At the r2SCAN+U level, tetragonal Sr<sub>5</sub>Fe<sub>3</sub>W<sub>2</sub>O<sub>15</sub> [I4/m] shows a calculated E<sub>gap</sub> with SO coupling of 0.00 eV.
At the r2SCAN meta-GGA level, IrFeTi2Sb2 [R3m, rhombohedral] (remark: metallic, and in good metals electrons carry most of the heat) shows a Pugh's ductility index (B/G) of 2.05, a longitudinal wave speed c<sub>L</sub> of 4.98 km s⁻¹, a transverse speed of sound of 2.71 km s⁻¹, an average elastic wave velocity v<sub>m</sub> of 3.02 km s⁻¹, a Debye temperature of 339 K and a κ<sub>L</sub>,min of 0.82 W/m-K.
At the r2SCAN meta-GGA level, triclinic MgTaF<sub>6</sub> [P-1] shows an elastic constant C<sub>44</sub> of 46.4 GPa, an elastic constant C<sub>55</sub> of 30.7 GPa, an elastic constant C<sub>66</sub> of 34.7 GPa, an elastic constant C<sub>14</sub> of -17.7 GPa, an elastic constant C<sub>15</sub> of -4.2 GPa and an elastic constant C<sub>16</sub> of 4.1 GPa.
At the r2SCAN+rVV10 level, LaSb2 [Cmce] shows a La 5d electron count per atom (filled states) of 2.2, a centroid of the occupied La 5d PDOS (E<sub>F</sub> = 0) of -2.24 eV, a La 4f electron count per atom (filled states) of 0.2, a centroid of the occupied La 4f PDOS (E<sub>F</sub> = 0) of -1.19 eV, a Sb 5s electron count per atom (filled states) of 1.6 and a centroid of the occupied Sb 5s PDOS (E<sub>F</sub> = 0) of -8.83 eV.
According to r2SCAN+rVV10, orthorhombic Li(NH<sub>3</sub>)<sub>2</sub>NH<sub>2</sub> [C222<sub>1</sub>] has a mean atomic volume of 7.3 Å^3/atom.
At the HSE06 hybrid DFT level, rhombohedral Ba<sub>3</sub>Sc<sub>4</sub>O<sub>9</sub> [R-3m] shows a calculated band gap of 4.95 eV.
According to r2SCAN meta-GGA, LaIr2Zn5 [Immm] has a C<sub>abs</sub>/V of a small sphere in water (400–700 nm) of 21 μm²/μm³ and a C<sub>abs</sub>/V of a small sphere in water (700–1350 nm) of 3.9 μm²/μm³.
At the r2SCAN+rVV10 level, triclinic C<sub>10</sub>H<sub>4</sub>CuN<sub>5</sub>O<sub>2</sub> [P-1] shows a m<sub>e</sub>* of 2.40 m_e.
According to r2SCAN meta-GGA, trigonal BaNbVO<sub>6</sub> [P3] has a first-neighbor distance r(V–O) of 1.75 Å, a first-neighbor distance r(Nb–O) of 1.87 Å and a first-neighbor distance r(Ba–O) of 2.68 Å.
According to r2SCAN meta-GGA, tetragonal CaCoSi<sub>3</sub> [I4mm] has an abs(C<sub>Q</sub>) for Co of 12.4 MHz and a frequency of the uppermost Co NQR line of 2.65 MHz.
At the r2SCAN+rVV10 level, C8H20Cl4O6Tc [Fdd2] shows a formation energy from the elements of -0.56 eV atom⁻¹.
At the r2SCAN meta-GGA level, Ba13Mg2 [P-1] shows a mean Bader effective charge Q<sub>B</sub> of Ba of 0.26 e and a mean Bader effective charge Q<sub>B</sub> of Mg of -1.62 e.